Computed values

Calculations on NaSbTeO6 [P321, No. 150] (wavelength: 248, thickness: 2000, diameter: 80, bias: 5, gap: HSE06, bands: semilocal) with HSE06, with r2SCAN's spin-orbit correction yield a calculated absorber energy bandgap (E_g) in the photodiode of 3.41 eV.
Calculations on InSbS3 [Pnma] (wavelength: 355, thickness: 2000, diameter: 80, bias: 5, gap: HSE06, bands: semilocal) with HSE06, with r2SCAN's spin-orbit correction yield a calculated absorber energy bandgap (E_g) in the photodiode of 2.10 eV.
Calculations on KZnAs [P63/mmc] (wavelength: 630, thickness: 600, diameter: 10, bias: 0.5, gap: HSE06, bands: semilocal) with HSE06, with r2SCAN's spin-orbit correction yield a calculated absorber energy bandgap (E_g) in the photodiode of 1.16 eV.
With HSE06, with r2SCAN's spin-orbit correction, we obtain for GeSiH3 [C2/m, No. 12] (wavelength: 355, thickness: 2000, diameter: 50, bias: 3, gap: HSE06, bands: semilocal) a calculated absorber energy bandgap (E_g) in the photodiode of 3.21 eV.
Calculations on MgSnSb2 [I-42d, No. 122] (wavelength: 850, thickness: 1000, diameter: 20, bias: 1, gap: HSE06, bands: hse06) with HSE06, with r2SCAN's spin-orbit correction yield a calculated absorber energy bandgap (E_g) in the photodiode of 0.78 eV.
Calculations on PbTh3O8 [P4/nbm, No. 125] (wavelength: 248, thickness: 2000, diameter: 80, bias: 5, gap: HSE06, bands: semilocal) with HSE06, with r2SCAN's spin-orbit correction yield a calculated absorber energy bandgap (E_g) in the photodiode of 3.62 eV.
With HSE06, with r2SCAN's spin-orbit correction, we obtain for CdZn2Ge3As2P4 [I-42d, No. 122] (wavelength: 670, thickness: 2000, diameter: 20, bias: 3, gap: HSE06, bands: hse06) a calculated absorber energy bandgap (E_g) in the photodiode of 1.56 eV.
Calculations on Al2CS [I-42d] (wavelength: 405, thickness: 400, diameter: 20, bias: 0.8, gap: HSE06, bands: semilocal) with HSE06, without spin-orbit coupling yield a calculated absorber energy bandgap (E_g) in the photodiode of 2.52 eV.
With HSE06, with r2SCAN's spin-orbit correction, we obtain for ordered Hg0.75Cd0.25Br2 [R-3m, No. 166] (wavelength: 355, thickness: 2000, diameter: 50, bias: 3, gap: HSE06, bands: semilocal) a calculated absorber energy bandgap (E_g) in the photodiode of 2.72 eV.
With HSE06, with r2SCAN's spin-orbit correction, we obtain for La3In5O12 [Ia-3d] (wavelength: 213, thickness: 1200, diameter: 40, bias: 3, gap: HSE06, bands: semilocal) a calculated absorber energy bandgap (E_g) in the photodiode of 3.69 eV.
Calculations on ZrW2O8 [P-31c] (wavelength: 213, thickness: 1000, diameter: 30, bias: 2, gap: HSE06, bands: semilocal) with HSE06, with r2SCAN's spin-orbit correction yield a calculated absorber energy bandgap (E_g) in the photodiode of 4.78 eV.
Calculations on Se8S [C2, No. 5] (wavelength: 580, thickness: 500, diameter: 5, bias: 0, gap: HSE06, bands: semilocal) with HSE06, with r2SCAN's spin-orbit correction yield a calculated absorber energy bandgap (E_g) in the photodiode of 1.71 eV.
With HSE06, with r2SCAN's spin-orbit correction, we obtain for HgGaAsCl2 [Fddd] (wavelength: 355, thickness: 2000, diameter: 80, bias: 5, gap: HSE06, bands: semilocal) a calculated absorber energy bandgap (E_g) in the photodiode of 2.85 eV.
With HSE06, with r2SCAN's spin-orbit correction and a shift set by hand, we obtain for CaSnN2 [R-3m, No. 166] (wavelength: 355, thickness: 2000, diameter: 50, bias: 3, gap: HSE06, bands: semilocal, electron mobility: 240, hole mobility: 23, shift: 0.3) (remark: with an input set by hand) a calculated absorber energy bandgap (E_g) in the photodiode of 3.15 eV.
With HSE06, with r2SCAN's spin-orbit correction, we obtain for Si11As4 [F-43m] (wavelength: 850, thickness: 600, diameter: 5, bias: 1.2, gap: HSE06, bands: hse06) a calculated absorber energy bandgap (E_g) in the photodiode of 1.04 eV.
With HSE06, with r2SCAN's spin-orbit correction, we obtain for Bi2SnS4 [P63mc] (wavelength: 940, thickness: 800, diameter: 10, bias: 2.8, gap: HSE06, bands: hse06) a calculated absorber energy bandgap (E_g) in the photodiode of 0.64 eV.